crystal, symmetry, case, method, remark, result
Ru (ruthenium metal), P6₃/mmc, "random distribution of Pt on the Ru sublattice, c = 3.1/100 per lattice site", DFT-PBEsol, -, N(EF) 0.90 states/(eV atom)
"regular Si-Si bond + 2 F, near the SiO₂/Si₀.₇₅Ge₀.₂₅(001) interface (Si₀.₇₅Ge₀.₂₅ strained to Si)", -, 1.6 angstroms inside the Si₀.₇₅Ge₀.₂₅ from interface 1, hybrid DFT (HSE06), one site in one model; its depth differs with its charge; not checked against measurements, "total binding energy with respect to 2 isolated F atoms (positive = stable), with the charge state held at 0 9.21 eV; binding energy relative to 2 free F atoms (positive if bound), Fermi level at the VBM of Si₀.₇₅Ge₀.₂₅ 9.21 eV; Eb(2 F), free-atom reference, positive if bound, EF = E_VBM + Eg/2 of Si₀.₇₅Ge₀.₂₅ 9.21 eV; binding energy vs. 2 free F atoms (bound if > 0), Fermi energy at the conduction-band minimum of Si₀.₇₅Ge₀.₂₅ 9.21 eV"
Ge (germanium), -, "N_Ge-B_Ge, at the measured lattice, charge 0, C3v symmetry, local vibrational mode: the 2nd highest of 3, 2-fold degenerate", DFT (r2SCAN), -, KE(defect N)/KE(mode) 0.92; fraction of the mode's kinetic energy on a Ge atom 1.96 Å from the defect's N atom (largest fraction among 3 such atoms) 0.03; fraction of the mode's kinetic energy on a Ge atom 1.96 Å from the defect's N atom (2nd largest fraction among 3 such atoms) 0.02; 3rd largest fractional contribution to the mode kinetic energy among the 3 Ge neighbors 1.96 Å away from the N of the defect 0.02
Ta5N6, P63/mcm, "Ag on Ta's site, the lowest of the inequivalent sites", PBEsol on r²SCAN geometries, not checked against measurements, solution energy of Ag relative to bulk Ag and bulk Ta 4.12 eV
"Zr(NMe2)4 adsorbed on aminated monoclinic HfO2(001), with 3.8 bridging NH2 and 3.8 bridging OH per nm²", -, "coverage 0.95 per nm², intact", RPBE-D3//r²SCAN+rVV10, "not checked against measurements; partly dissociated, with a bond stretched by over 18%; the surface is metastable, as it has a lower form", Ead (negative values indicate attraction to the surface) -1.19 eV
α-cristobalite SiO2(101) with 4.9 single silanols per nm², -, "band of the antisymmetric C-H stretch of CH3 bonded to Si (6 modes per cell) at the reacting site before the step O-SiMe3* + Sn(NMe2)4 → O-Sn(NMe2)3* + SiMe3(NMe2) (earlier: SiMe3(NMe2) binds at O-H and loses NMe2 as HNMe2), 1.6 nm² cell", DFT-PBEsol, -, d_avg of the bonds involved in the stretching mode 1.104 angstrom
amorphous oxide with a metal composition of In:Ga:Zn = 5:1:6, -, "Ga atom (neighbours O at 1.85, 1.87 and 1.90 Å; nearest metal Zn at 2.78 Å; 1.83 Å from the defect) with the most spin in its sphere at an O vacancy holding one H (charge 0; as H on metal; the missing O was bonded to 1 In, 1 Ga and 1 Zn; nearest metals Zn at 1.7 Å, Ga at 1.8 Å, In at 2.3 Å, Zn at 3.4 Å and Zn at 3.5 Å)", DFT (r2SCAN), not checked against measurements; a learned potential made the glass; it may ionize in a larger cell; this method's Ga and In couplings were 30 to 70% too small in two measured radicals; the isotropic part lacks core polarization; this form is never the stable one in HSE06, ⁶⁹Ga isotropic HFC constant 1730 MHz; ⁶⁹Ga principal hyperfine coupling (smallest in magnitude) 1661 MHz; ⁶⁹Ga hyperfine tensor eigenvalue of second-largest magnitude 1664 MHz; largest-magnitude principal value of the ⁶⁹Ga hyperfine tensor 1863 MHz
MoH2Cp2 adsorbed on Mo(110) precovered with 4.6 H per nm², -, in-plane cell area 1.75 nm², rev-vdW-DF2, "this method missed its lab check on clean surfaces; an adsorbate's ring lies on the surface, and has nearly left its metal; an adsorbed state may be short-lived; it may split as it lands", ΔE_ads relative to the clean surface (positive = weaker adsorption) 0.14 eV
CH3N(CH3)CH2C(CH3)O adsorbed on Al-terminated NiAl(100), -, -, rev-vdW-DF2, -, change in zero-point energy upon adsorption 0.06 eV; net atoms-in-molecules (AIM) charge of the adsorbate -1.67 e; ΔΦ upon adsorption (1 adsorbate per 1.0 nm²) -0.75 eV; top harmonic vibrational frequency of the adsorbed species 3017 cm-1
amorphous oxide of In and Zn in the atomic ratio 1:1, -, "In atom (neighbours O at 2.08, 2.08, 2.09 and 2.15 Å; nearest metal Zn at 3.27 Å; 1.75 Å from the defect) at an O vacancy (charge +2; the missing O was bonded to 4 In; nearest metals In at 1.7 Å, In at 2.5 Å, In at 2.7 Å, In at 2.7 Å and Zn at 3.5 Å)", r²SCAN ΔSCF, "not checked against measurements; a learned potential made the glass; the structure isn't a minimum in HSE06; without the cell's charged background, about 0.2 eV higher per unit of positive charge", In 3d core-level binding energy shift relative to the In average in the defect-free film 0.45 eV
CaF2(111), -, "reaction CaBr* + F* + SiBr4(g) → CaBr2* + SiFBr3(g) at a top Ca atom (originally bonded to 7 F), 1.52 nm² cell", RPBE//r²SCAN+rVV10, not checked against measurements; a state may be metastable, energy of reaction for ligand uptake -0.33 eV
Ta(CH₃)₃Cl₂ adsorbed on Al-terminated Al₃Ta(110) precovered with 7.2 Cl per nm², -, in-plane cell area 1.4 nm², rev-vdW-DF2, the surface itself rearranges; the layer rearranges into a lower form than its reference; the layer has a lower arrangement that the search missed; may include a further rebuilding of the surface, "shortest adsorbate-to-substrate Cl–Al bond distance 2.54 angstrom; r_max(Ta–C), adsorbate-internal bonds 2.14 angstrom; r_max(Ta–Cl), adsorbate-internal bonds 2.44 angstrom"
wet chemical oxidation of the Si-Ge bond in SiGe (cluster model SiF₃-Ge(GeH₃)₃) by HO₂⁻ in water, -, "extra explicit H2O: 3, etchant: 1 mol/L, reaction type: multistep oxidation", B3LYP-D4/C-PCM, "this method missed its lab check; another path, with a much lower barrier, may be taken instead; ωB97M-V's barriers for Ge and SiGe are far above those from measured etch rates", ΔG at 25 °C from the lower to the upper of the two points defining the ωB97M-V barrier 17.6 kJ/mol
the reaction Al(CH3)3* + CuI* → Al(CH3)3I* + Cu* on Al/Cu-terminated η2-CuAl(001) (axes b < c < a), -, -, optB88-vdW//rev-vdW-DF2, this method puts whole depositions too far uphill, reaction energy for separately adsorbed reactants and products 0.61 eV
single sodium adatom on 4H-SiC(0001) bearing one H on each top Si atom, -, -, DFT-PBEsol, the same calculation in r2SCAN+rVV10 missed its lab check on barriers, lowest hopping diffusion barrier 0.093 eV
monoclinic zirconium oxide, P2₁/c, "Ta_Zr-Sr_Zr, most stable configuration of each charge state", hybrid DFT (HSE06), the supercell may bias an open shell's anisotropy; not checked against measurements, "lowest principal value of the force dipole tensor at defect charge q = -2, Fermi level at the top of the valence band (positive when it dilates the crystal) 6.3 eV; middle eigenvalue of the elastic dipole tensor, charge state -2, EF at the valence band maximum (positive for lattice expansion) 13.6 eV; largest elastic dipole eigenvalue at charge -2, Fermi energy at the valence-band maximum (positive if the lattice expands) 20.8 eV"
cathodic half-reaction [Cu(C₆H₄O₂)₂]²⁻ + e⁻ → [Cu(C₆H₄O₂)₂]³⁻ in aqueous medium, -, "ligand, in any protonation state: catecholate", PBE0-D3(BJ)/SMD//B3LYP-D4 with no outer waters and a literature proton hydration energy, the same calculation in ωB97M-V/SMD missed its lab check; the method's mean absolute error on like measurements is 0.38 V, standard potential E° vs. SHE -1.53 V
CoSi (cobalt monosilicide), P2₁3, "freestanding 0.62-nm-thick (110)-oriented thin film, 12 layers, Si on both surfaces, cut plane 0.58 Å above the next Co/Si layer, 3.7 Cl per nm² as an ordered adlayer on the top surface", RPBE on rescaled r²SCAN geometries, not checked against measurements, "energy of adsorption per chlorine atom from 1/2 Cl₂, negative when bound, neglecting zero-point vibrations -1.71 eV"
rock-salt tantalum monocarbide, Fm3̄m, Cu_Ta center, DFT (r2SCAN), not checked against measurements, "relaxation volume -0.4 Å^3; slope of the defect formation energy versus biaxial strain in the (001) plane (tensile positive) 13 meV/%; ∂E_form/∂ε for [100] uniaxial loading with free lateral relaxation, tensile strain positive 5 meV/%"
TiSi₂ deposition via Ti(C₆H₆)₂(g) + 2 SiHCl₃(g) + 20 H₂(g) → TiSi₂(s) + 12 CH₄(g) + 6 HCl(g), -, -, rev-vdW-DF2, "this method missed its lab check, putting depositions too far uphill", reaction energy (electronic) -9.85 eV; Gibbs free energy of reaction at 200 °C and 1 bar partial pressure of each gas -5.12 eV; Gibbs free energy of reaction at 300 °C and 1 bar partial pressure of each gas -4.70 eV; Gibbs free energy of reaction at 400 °C and 1 bar partial pressure of each gas -4.23 eV
"OH-terminated a-InGaZnO₄, reconstructed, then dosed with HF at 5.2 nm⁻²", -, "recoil ejection of F from the surface, 6.383 eV F recoil perpendicular to and away from the surface, site 0.69 Å below the outermost atom, 1 F–Zn surface bond, cell area 1.16 nm², 0 K, one run", r²SCAN molecular dynamics, the fragment may still share charge with the slab where its flight was stopped; a learned potential made the glass, potential energy gain after 56.75 fs 3.55 eV; potential energy gain after 67.25 fs 3.77 eV; potential energy gain after 79.25 fs 3.99 eV
zinc-blende GaAs, F-43m, "Mn on Ga's site, charge -1, spin 5/2, about Td symmetry, nucleus: As with 4 Ga at 2.44 to 2.45 Å, 6.2 Å from the atom with the most spin, mean of 12 alike", hybrid DFT (HSE06), the isotropic part lacks core polarization; in a test radical the isotropic part was over 25% off the all-electron value, ⁷⁵As A-tensor principal value closest to zero 3.20 MHz; ⁷⁵As hyperfine principal component A2 (ordered by magnitude) 3.28 MHz; ⁷⁵As principal hyperfine coupling constant of largest magnitude 4.45 MHz
luzonite Ga₀.₇₅Al₀.₂₅As, -, "Taᵢ center, chemically ordered alloy", DD-RSH-CAM, -, minimum Ta–Ga interatomic distance in charge state +2 2.68 angstrom; minimum Ta–Ga interatomic distance in charge state +1 2.62 angstrom; minimum Ta–Ga interatomic distance in charge state 0 2.60 angstrom; minimum Ta–Ga interatomic distance in charge state -1 2.57 angstrom
V₂N (divanadium nitride), P3̄1m, "V_N–B complex, lowest-energy N site, B with 6 V neighbours, incl. vacancy formation energy, μ(B) from α-B (rhombohedral), μ(N) from elemental N", PBEsol on rescaled r²SCAN geometries, not checked against measurements, E_sol (no ZPE) 2.51 eV